First-principles data

LAK on r²SCAN geometries gives an O atom (bonded to 2 In and 2 Ga; 3.90 Å from the defect) at an O vacancy (charge 0; the missing O was bonded to 3 In; nearest metals In at 1.9 Å, In at 1.9 Å, In at 2.5 Å, In at 3.0 Å and Ga at 3.4 Å) in amorphous indium gallium zinc oxide with an atomic ratio of In:Ga:Zn = 3:2:1 (remark: such values missed their lab check; a learned potential made the glass) a ¹⁷O NMR quadrupolar coupling parameter C_Q of 2.34 MHz.
ωB97X-D3(BJ) predicts that the prereactive complex in the gas-phase abstraction reaction of Ga(CH$_{3}$)$_{3}$ with CF$_{3}$ forming Ga(CH$_{2}$)(CH$_{3}$)$_{2}$ and CHF$_{3}$ (in the doublet electronic state) has a molar entropy at 298 K and 1 bar referenced to the isolated reactants of -144.9 J/(mol K), a length of the additional Ga-C bond between the two reactants of 2.65 Å, a Ga-C Mayer bond order (extra bond between the reactants) of 0.12, a Hirshfeld group charge Q of the atoms originating from the first reactant of -0.13 e and a fragment spin population of reactant 1 of 0.13.
RPBE on rescaled r²SCAN geometries predicts that a free-standing 0.71 nm thick (111) film of Au [Fm$\bar{3}$m] (3-atomic-layer slab, ordered Cl adsorption on the top side at a coverage of 6.8 × 10¹⁴ atoms/cm²) (remark: not checked against measurements; the adsorbed atoms are so close that they probably repel and overlap) has an E$_{ads}$ per Cl atom (vs. ½ Cl$_{2}$, negative = exothermic, ZPE excluded) of -0.26 eV.
DFT (r2SCAN) gives In substituting for Al (In$_{Al}$) in α-Al$_{2}$O$_{3}$ (spin magnetic moments of 1 and 0 μB in charge states +1 and 0, respectively) (remark: one charge would lose its carrier to a band; depends on the cell's size) a configuration-coordinate difference ΔQ between the q = +1 and q = 0 equilibrium geometries of 0.39 amu^½ Å and a largest single-atom relaxation between charge states +1 and 0 of 0.03 Å.
r²SCAN+rVV10 gives the etch step (*O)2SiF2 + HF(g) + H2O(g) → (*O)SiF3 + *OH + H2O(g) (HF breaking the Si-O back bond, with H2O as the proton's relay; once the site has reacted with 1 HF) on α-cristobalite SiO2(101) with 4.9 NH2 per nm² (1.63 nm² cell) (remark: the surface is metastable, as it has a lower form) a slab HOMO energy vs. vacuum before the reaction step of -6.10 eV, a position of the slab's lowest empty level prior to reaction, with the vacuum level set to zero of -0.73 eV, a vacuum-referenced energy of the slab's highest occupied state after reaction and desorption of any volatile product of -6.03 eV and a vacuum-referenced energy of the slab's lowest unoccupied state after reaction and desorption of any volatile product of -0.81 eV.
ωB97M-V//r²SCAN+rVV10 predicts that the etch step *Ga + *OH + HF(g) + HF(g) → *Ga-F + HF(g) + H2O(g) (HF turning OH into H2O, with a second HF as the proton's relay) on GaN(0001), with OH on three in four of the top Ga atoms and H2O on the rest (1.05 nm² cell) (remark: not checked against measurements; other bonds change too; the polar slab has an unscreened field; the surface is metastable, as it has a lower form) has a co-adsorption energy of both molecules before reaction (negative if bound) of -1.13 eV.
DLPNO-CCSD(T)/CBS//B3LYP-D4 plus ωB97M-V/SMD solvation predicts that the reaction of H$_{2}$O$_{2}$ with Hf(OH)$_{3}$(NH$_{2}$) in water to give NH$_{3}$ and Hf(OH)$_{3}$(OOH) (undissociated solutes at 1 mol L⁻¹ in pure water, no explicit solvent molecules) (remark: checked against only a few measurements) has a ΔG of reaction (25 °C) of -78.5 kJ/mol.
r²SCAN with a full core hole predicts that an O atom (neighbours In at 2.04 Å (which has 4 O), Zn at 2.07 Å (4 O), In at 2.10 Å (6 O), In at 2.11 Å (6 O)) in amorphous In-Ga-Zn oxide (In:Ga:Zn = 2:1:1) (defect-free, quenched sample 7, 1 eV broadening, energy scale calibrated to ZnO's measured peak) (remark: not checked against measurements; a learned potential made the glass) has an O K-edge XANES peak height (absolute cross section, peak 1 of 3) of 0.83 Mb, an O K-edge absorption cross section at the 2nd of 3 peaks of 0.92 Mb and a photoabsorption cross-section σ at the 3rd of 3 O K-edge peaks of 0.40 Mb.
DFT (r2SCAN) gives an O atom (bonded to 3 In and 1 Zn; 2.76 Å from the defect) at an O vacancy with one H 2.2 Å away (charge -1; as H on metal; the missing O was bonded to 2 Ga and 1 Zn; the metals nearest to the vacant site are Ga at 1.6 Å, Ga at 1.6 Å, Zn at 2.1 Å, Ga at 3.2 Å and Zn at 3.4 Å) in amorphous InGaZnO$_{4}$ quenched at 3 K/ps (remark: not checked against measurements; a learned potential made the glass; metals trap two of the electrons, and in HSE06 such forms are almost never as stable as charge +1; without the cell's charged background, about 0.2 eV higher per unit of positive charge; with the core hole its sign may differ) an O 1s BE shift (initial state only) vs. mean O BE of the defect-free film of -0.03 eV and an O 1s binding energy shift in the initial-state approximation, relative to the same atom without the defect of -0.16 eV.
LAK on r²SCAN geometries gives an O atom (bonded to 3 In and 1 Zn; 3.19 Å from the defect) at interstitial H (charge -1; as a hydroxyl; nearest metals In at 2.5 Å, In at 2.6 Å, In at 2.8 Å, In at 2.9 Å and In at 3.3 Å) in a-In-Zn-O (cation ratio In:Zn = 1:2) (remark: such values missed their lab check; a learned potential made the glass; metals trap two of the electrons, and in HSE06 such forms are almost never as stable as charge +1; includes a lasting rearrangement of the glass) a ¹⁷O NMR quadrupolar coupling parameter C_Q of -2.64 MHz.
rev-vdW-DF2 predicts that solid Fe2(C4H14NSi2)4 (C4H14NSi2 has SMILES C[SiH](C)[N-][SiH](C)C) (molecular crystal, space group P-1, 1 formula unit per primitive cell) (remark: the crystal's bond lengths may be wrong, to judge by measurements) has a lowest optical phonon frequency at q = 0 of 34 cm⁻¹.
ωB97M-V//ωB97X-D3(BJ) gives the gas-phase dissociative ionization e⁻ + As(NEt2)2(OH) → As(NEt2)2 + OH⁺ + 2 e⁻ (remark: not checked against measurements) a thermochemical onset at 0 K of 16.61 eV.
ωB97M-V/C-PCM//B3LYP-D4 predicts that the aqueous cleavage of the Si-O bond of Si(OH)2-O in the ring Si(OH)2O(SiH2O)4 (a cluster model of SiO2) by HF2⁻ with NH4⁺ (3 additional explicit water molecules, 1 M preassociated etchant, associative pathway) (remark: this method missed its lab check) has a free energy of the pre-reaction complex with respect to the isolated reactants at 25 °C of 8.2 kJ/mol, an activation free energy from the separated reactants to the first transition state (Si–F bond formation) at 25 °C of 42.8 kJ/mol, a Gibbs energy change from the separated reactants to the first intermediate (adduct) at 25 °C of 25.4 kJ/mol, a Gibbs energy ΔG of the 2nd intermediate (addition complex) relative to the infinitely separated reactants at 25 °C of 32.1 kJ/mol, a Gibbs free energy of TS3 (Si-O bond cleavage) relative to the separated reactants at 25 °C of 41.4 kJ/mol and a Gibbs energy ΔG of the post-reactive complex relative to the reactants at infinite separation (25 °C) of 12.0 kJ/mol.
HSE06-D3(BJ)//r²SCAN+rVV10 predicts that the reaction CH3* + H* → CH4(g) (recombinative desorption) at a threefold atom at the trench's edge and the dimer atom that it bears (In-CH3 and As-H) on β2 phase of the otherwise clean InAs(001)-(2×4) surface (A = 2.96 nm² per surface cell) (remark: r2SCAN+rVV10 missed its lab check on barriers; a higher saddle may lie on the way) has an activation energy barrier (E$_{a}$) of 1.74 eV and an activation energy of the reverse reaction starting from the adsorbed products of 2.24 eV.
DFT (r2SCAN) gives near-interfacial V_O in an amorphous ZrO$_{2}$/Al$_{2}$O$_{3}$ bilayer, both layers amorphous (in the amorphous ZrO$_{2}$, 0.6 Å away from interface 1) (remark: one site in one model; shallow levels aren't counted; a lower structure may be missing) a preferred charge state for a Fermi level at the valence band top of amorphous ZrO$_{2}$ of 2 e and a q at E$_{F}$ = E$_{CBM}$ of amorphous ZrO$_{2}$ of 0.00 e.
collision-limit rate theory on ωB97M-V//ωB97X-D3(BJ) gives the gas-phase proton-transfer reaction Ru(NH$_{2}$)$_{2}$Cl$_{2}$ + NH$_{3}$ → Ru(NH$_{2}$)$_{3}$Cl + HCl (remark: this method missed its lab check on rates; no saddle was found, and the real rate may be far lower; the pair may be trapped as a complex) a decadic logarithm of an upper limit on the reaction rate constant in cm³ per molecule per second at 100 °C in the high-pressure limit of -16.1, a decadic logarithm of an upper limit on the reaction rate constant in cm³ per molecule per second at 200 °C in the high-pressure limit of -14.7, a decadic logarithm of an upper limit on the reaction rate constant in cm³ per molecule per second at 300 °C in the high-pressure limit of -13.8 and a decadic logarithm of an upper limit on the reaction rate constant in cm³ per molecule per second at 400 °C in the high-pressure limit of -13.1.